Calculated properties

Q: What does DFT-HSE06 give for the (11$\bar{2}$0) facet of Mo$_{2}$CoNi$_{2}$Si$_{4}$ (P$\bar{3}$m1, trigonal) (slab thickness = 7.5 Å) (remark: doubtful: it includes the strain energy of another functional's geometry)?
A: The surface energy is 1.98 J/m2.

Task: estimate the r²SCAN+rVV10 result for the (100) facet of NaAlI$_{4}$ (I$\bar{4}$, tetragonal) (slab thickness = 17.8 Å) (remark: doubtful: it includes the strain energy of another functional's geometry).
Answer: surface energy 0.08 J/m2

Task: estimate the N12 result for the (11$\bar{2}$0) facet of InGa$_{4}$N$_{2}$As$_{3}$ (R3m, rhombohedral) (slab thickness = 3.7 Å) (remark: doubtful: it includes the strain energy of another functional's geometry).
Answer: surface energy -0.02 J/m2

Task: estimate the DFT-PBEsol result for the (010) facet of Nb$_{3}$MoRu (Cmcm, orthorhombic) (slab thickness = 16.1 Å).
Answer: surface energy 3.09 J/m2

Q: What does rMS-RPBEl give for the (11$\bar{2}$0) facet of Pt$_{2}$Al$_{3}$ (P$\bar{3}$m1, trigonal) (slab thickness = 4.2 Å) (remark: doubtful: it includes the strain energy of another functional's geometry)?
A: The surface energy is 1.57 J/m2.

Task: estimate the DFT-PBEsol result for the (110) surface of Co5Si (P4/mmm) (3.6 Å film).
Answer: surface energy 2.44 J/m2

Q: What does TM give for the (100) surface of BaSrCdAs2 (Cmc21) (4.5 Å film) (remark: doubtful: it includes the strain energy of another functional's geometry)?
A: The surface energy is 0.79 J/m2.

Task: estimate the DFT (LDA) result for the (110) facet of TiNbWAl (F$\bar{4}$3m, cubic) (slab thickness = 4.5 Å) (remark: doubtful: it includes the strain energy of another functional's geometry).
Answer: surface energy 2.55 J/m2

Task: estimate the HSE12s+SOC result for the (110) facet of MgPt$_{2}$Al (P4/mmm, tetragonal) (slab thickness = 4.1 Å) (remark: doubtful: it includes the strain energy of another functional's geometry).
Answer: surface energy 1.64 J/m2

Q: What does MEAM (force field) give for the (11$\bar{2}$0) facet of Fe$_{2}$CoNi$_{4}$ (R3m, rhombohedral) (slab thickness = 6.2 Å)?
A: The surface energy is 2.12 J/m2.

Q: What does DFT-r2SCAN give for the (100) surface of HfSnGe2O8 (Cmmm) (9.7 Å film)?
A: The surface energy is 1.31 J/m2.

Task: estimate the DFT-HSE06 result for the (001) surface of La2NiAgZn (P21/m) (20.7 Å film) (remark: doubtful: it includes the strain energy of another functional's geometry).
Answer: surface energy 0.68 J/m2

Task: estimate the HSEsol result for the (001) surface of Co2PtNi2 (C2/m) (12.1 Å film) (remark: doubtful: it includes the strain energy of another functional's geometry).
Answer: surface energy 2.04 J/m2

Task: estimate the DFT-PBEsol result for the (100) surface of Zr4PtCu (I422) (13.3 Å film).
Answer: surface energy 1.97 J/m2

Task: estimate the DFT-r2SCAN result for the (100) facet of Fr$_{2}$RbNbTe$_{4}$ (I$\bar{4}$2m, tetragonal) (slab thickness = 18.4 Å) (remark: doubtful: the cells may differ in a second way, such as a distortion that only some of them made, so their differences needn't come from the stated change).
Answer: surface energy 0.11 J/m2

Q: What does MACE-MPA-0 (machine-learned potential) give for the (100) facet of ordered InP$_{0.8}$Sb$_{0.2}$ (Imm2, orthorhombic) (slab thickness = 8.5 Å)?
A: The surface energy is 0.48 J/m2.

Q: What does r²SCAN+SOC give for the (11$\bar{2}$0) facet of HgZn$_{2}$S$_{3}$ (R3m, rhombohedral) (slab thickness = 3.9 Å) (remark: doubtful: it includes the strain energy of another functional's geometry)?
A: The surface energy is 0.29 J/m2.

Q: What does DFT (LDA) give for the (110) surface of Ca3PbH2 (Cmcm) (13.9 Å film) (remark: doubtful: it includes the strain energy of another functional's geometry)?
A: The surface energy is 0.92 J/m2.

Q: What does SevenNet-l3i5 (machine-learned potential) give for the (100) surface of CaPt3Si (I4mm) (6.0 Å film)?
A: The surface energy is 1.33 J/m2.

Q: What does DFT (LDA) give for the (100) facet of BaNi$_{2}$Si (Pmmn, orthorhombic) (slab thickness = 4.0 Å) (remark: doubtful: it includes the strain energy of another functional's geometry)?
A: The surface energy is 1.30 J/m2.

Q: What does HSE03 give for the (010) facet of NbRh (P2$_{1}$/m, monoclinic) (slab thickness = 11.4 Å) (remark: doubtful: it includes the strain energy of another functional's geometry)?
A: The surface energy is 2.51 J/m2.

Q: What does DFT-r2SCAN give for the (110) facet of HfCu$_{2}$In (Fm$\bar{3}$m, cubic) (slab thickness = 6.7 Å)?
A: The surface energy is 1.60 J/m2.

Q: What does DFT (LDA) give for the (010) surface of RuAl2 (Fddd) (6.0 Å film) (remark: doubtful: it includes the strain energy of another functional's geometry)?
A: The surface energy is 2.64 J/m2.

Task: estimate the HSEsol result for the (110) facet of RuPt (P4/nmm, tetragonal) (slab thickness = 5.7 Å) (remark: doubtful: it includes the strain energy of another functional's geometry).
Answer: surface energy 3.05 J/m2

Q: What does HSE12 give for the (100) facet of SrMoO$_{4}$ (Cmcm, orthorhombic) (slab thickness = 3.8 Å) (remark: doubtful: it includes the strain energy of another functional's geometry)?
A: The surface energy is 0.29 J/m2.

Q: What does r²SCAN+SOC give for the (10-10) surface of NbAu2 (P6/mmm) (16.0 Å film) (remark: doubtful: it includes the strain energy of another functional's geometry)?
A: The surface energy is 2.14 J/m2.

Task: estimate the DFT-r2SCAN result for the (010) facet of BaMgSi (Pnma, orthorhombic) (slab thickness = 7.1 Å).
Answer: surface energy 0.79 J/m2

Q: What does r²SCAN+D3(BJ)-ATM give for the (010) surface of Ga2Al3AsSb4 (Cm) (4.3 Å film)?
A: The surface energy is 0.61 J/m2.

Task: estimate the PET-OMat-S (machine-learned potential) result for the (100) facet of Sc$_{2}$Zn (I4/mmm, tetragonal) (slab thickness = 4.9 Å).
Answer: surface energy 1.22 J/m2

Q: What does DFT-HSE06 give for the (100) facet of VGeSb (P4/nmm, tetragonal) (slab thickness = 3.6 Å) (remark: doubtful: it includes the strain energy of another functional's geometry)?
A: The surface energy is 0.85 J/m2.

Q: What does DFT-PBEsol give for the (111) facet of antifluorite Mg$_{2}$Ge (slab thickness = 3.7 Å)?
A: The surface energy is 0.70 J/m2.

Task: estimate the DFT-HSE06 result for the (110) facet of Sc$_{5}$IrNi$_{4}$ (P4/mmm, tetragonal) (slab thickness = 8.8 Å) (remark: doubtful: it includes the strain energy of another functional's geometry).
Answer: surface energy 1.43 J/m2